Relaxed structures from a DFT study of MoBr4 adsorbed on Mo(110) precovered with 5.3 I per nm²

They can include metastable forms and reference structures, such as a clean host or a free molecule. Learned potentials proposed many of the starting structures, and made any amorphous part.

A slab (Br4I6Mo65), relaxed in rev-vdW-DF2 with the first 32 atoms held:
75
Lattice="10.9074 0 0 -3.6358 10.2836 0 0 0 25" pbc="T T F"
Mo 0 0 6
Mo 2.727 0 6
Mo 5.454 0 6
Mo 8.181 0 6
Mo -0.909 2.571 6
Mo 1.818 2.571 6
Mo 4.545 2.571 6
Mo 7.272 2.571 6
Mo -1.818 5.142 6
Mo 0.909 5.142 6
Mo 3.636 5.142 6
Mo 6.363 5.142 6
Mo -2.727 7.713 6
Mo 0 7.713 6
Mo 2.727 7.713 6
Mo 5.454 7.713 6
Mo 0.909 1.285 8.226
Mo 3.636 1.285 8.226
Mo 6.363 1.285 8.226
Mo 9.089 1.285 8.226
Mo 0 3.856 8.226
Mo 2.727 3.856 8.226
Mo 5.454 3.856 8.226
Mo 8.181 3.856 8.226
Mo -0.909 6.427 8.226
Mo 1.818 6.427 8.226
Mo 4.545 6.427 8.226
Mo 7.272 6.427 8.226
Mo -1.818 8.998 8.226
Mo 0.909 8.998 8.226
Mo 3.636 8.998 8.226
Mo 6.363 8.998 8.226
Mo 4.553 2.594 10.398
Mo 9.998 2.558 10.446
Mo 0.922 5.146 10.447
Mo 6.378 5.17 10.447
Mo 8.157 7.689 10.447
Mo -0.928 10.268 10.397
Mo 10.898 0.015 10.464
Mo 1.845 2.551 10.46
Mo 7.282 2.568 10.469
Mo -1.79 5.122 10.471
Mo 3.619 5.145 10.466
Mo 0.005 7.703 10.469
Mo 2.735 7.701 10.498
Mo 5.428 7.731 10.458
Mo 1.83 10.274 10.508
Mo 4.557 10.279 10.5
Mo 5.465 3.891 12.516
Mo -1.849 8.974 12.512
Mo 3.625 1.295 12.611
Mo 6.311 1.347 12.609
Mo 0.048 3.82 12.555
Mo 7.259 6.436 12.572
Mo 0.832 9.027 12.611
Mo 0.917 1.258 12.674
Mo 9.113 1.264 12.661
Mo 2.754 3.859 12.676
Mo 8.194 3.865 12.716
Mo -0.913 6.407 12.718
Mo 1.845 6.413 12.658
Mo 4.593 6.418 12.731
Mo 3.689 8.96 12.749
Mo 6.388 8.958 12.734
Mo -0.913 4.504 14.721
I 4.553 2.718 14.813
I -1.042 10.222 14.807
I 7.568 0.585 14.915
I 1.975 8.094 14.916
Br -0.256 2.02 14.986
Br 1.647 4.709 14.994
Br 7.655 4.029 15.427
I 4.835 6.076 15.445
Br -1.254 6.868 15.425
I 6.786 8.853 15.451
